Calculated properties

According to r2SCAN ΔSCF on r2SCAN+rVV10 geometries, a C atom (bonded to 3 H and C; one of 3 alike) of intact adsorbed AlEt3 on OH-terminated α-cristobalite SiO2(101) bearing 4.9 single Si–OH groups per square nanometer (adsorption density 0.61 nm⁻²) (remark: not checked against measurements) has a ΔBE(C 1s) vs. C bonded to 3 H and C in AlEt3(g) of -0.91 eV, an initial-state part of the C 1s shift (relative to C bonded to 3 H and C in gaseous AlEt3) of -0.14 eV and a final-state (screening) part of the C 1s shift (relative to C bonded to 3 H and C in gaseous AlEt3) of -0.77 eV.
According to RPBE ΔSCF on r2SCAN+rVV10 geometries, a C atom (bonded to F and 2 C, and to Ru of the surface; C-F 1.38 Å, C-C 1.47 to 1.50 Å, C-surface Ru 2.15 Å) of intact adsorbed hexafluorobutadiene on uncovered (0001) face of ruthenium (adsorption density 0.99 nm⁻²) (remark: not checked against measurements) has a core-level C 1s binding-energy shift (relative to C bonded to 2 C and F in gaseous C4F6, after adding the adsorbate-free surface's work function) of -3.47 eV.